Computed values

Compound & Space group & Case & Theory & Remark & E_vac − E_VBM [eV] \\
\hline
SrAl4O7(100) & Pmn2_1 & outermost layer SrO, subsurface Al, from the bulk band edges & HSE06 hybrid DFT & - & 7.4 \\
Ge3Si13(1-23) & P1 & outermost layer GeSi7, subsurface Ge2Si6, from the bulk band edges & r2SCAN meta-GGA & - & 5.1 \\
Rb2Se2(10-10) & P-62m & outermost layer Rb, subsurface 2 Se, Rb and Rb2Se2, from the bulk band edges & HSE06 hybrid DFT & - & 4.2 \\
MnCrO4 & Cmcm & (110) surface, ending in O over Cr and 2 O, from the bulk band edges & HSE06 hybrid DFT & - & 8.4 \\
MgZn7O8(010) & Cm & outermost layer MgZn3O4, subsurface Zn4O4, from the bulk band edges & HSE06 hybrid DFT & - & 6.7 \\
SrB12H12 & P31c & (10-10) surface, ending in H over half a plane of H, BH and BH, from the bulk band edges & HSE06 hybrid DFT & - & 8.6 \\
AgMnPO4 & P-1 & (001) surface, ending in O over P, from the bulk band edges & r²SCAN+U & - & 6.6 \\
BaGeF6(14-50) & R-3 & outermost layer F (out of BaGeF2), subsurface half a plane of F, half a plane of F, BaGeF (out of BaGeF2) and 2 F, from the bulk band edges & r2SCAN meta-GGA & - & 9.8 \\
KLi2(OH)3(10-1) & P2_1/m & outermost layer H, subsurface KH, from the bulk band edges & r²SCAN+rVV10 & - & 4.7 \\
CuSeO4·5H2O(011) & P-1 & outermost layer O (out of OH2), subsurface 2 H (out of OH2) and H, from the bulk band edges & r²SCAN+rVV10 & - & 6.5 \\
Bi10O12(SeO4)3(100) & C2 & outermost layer O, subsurface Bi, from the bulk band edges & HSE06 hybrid DFT & - & 7.2 \\
NaLiCO3(001) & P1 & outermost layer Na, subsurface O, from the bulk band edges & HSE06 hybrid DFT & - & 5.9 \\
Nd3CuSnS7 & P63 & (0001) surface, ending in half a plane of S over S, from the bulk band edges & r2SCAN meta-GGA & 4f levels left out & 5.6 \\
Y(NO3)3 & P21/c & (100) surface, ending in O over O and N, from the bulk band edges & HSE06 hybrid DFT & - & 9.6 \\
hexagonal GeSb2Te4 & R-3m & (10-110) surface, ending in Te over Sb, from the bulk band edges & r²SCAN+rVV10 & - & 4.4 \\
Cs2AgSbCl6 double perovskite & Fm-3m & (111) surface, ending in half a plane of Ag over CsCl3, from the bulk band edges & r²SCAN+rVV10 & - & 5.0 \\
trigonal Cr2S3(2-1-14) & - & outermost layer 3 S, subsurface 4 Cr, from the bulk band edges & r2SCAN meta-GGA & - & 5.9 \\
Gd3ONSe2(100) & C2/m & outermost layer Se, subsurface Gd, from the bulk band edges & HSE06 hybrid DFT & - & 6.9 \\
La6RhGe2S14(010) & P1 & outermost layer S, subsurface S and La, from the bulk band edges & r2SCAN meta-GGA & - & 4.8 \\
Ge5Te4Se & C2/m & (11-1) surface, ending in half a plane of Se over Ge, from the bulk band edges & HSE06 hybrid DFT & - & 4.4 \\
Mg2HgZnSe4(102) & I-42m & outermost layer Mg2HgZnSe4, subsurface Mg2HgZnSe4, from the bulk band edges & r²SCAN+rVV10 & - & 6.2 \\
La2Te4O11(001) & C2/c & outermost layer half a plane of O, subsurface Te, from the bulk band edges & HSE06 hybrid DFT & - & 6.3 \\
Cu2In2Se3S(110) & C2 & outermost layer S, subsurface In, from the bulk band edges & r2SCAN meta-GGA & - & 5.3 \\
Ba6ZrO8(100) & Fm-3m & outermost layer O, subsurface Ba4O2, from the bulk band edges & r2SCAN meta-GGA & - & 3.4 \\